Calculated properties

1. a-HfO2 (6.7 OH/nm²), MoCl5 adsorbed on a full inhibitor layer of bis(dimethylamino)dimethylsilane (bound by SiMe2(NMe2)2 + H* → SiC4H12N* + C2H7N; 1.7 per nm²), less one molecule per cell,, A = 1.19 nm² per cell: r2SCAN+rVV10 (remark: not checked against measurements; its electronic state is in doubt; one patch of a glass that a learned potential made) E_ads of the molecule (negative = bound) -0.95 eV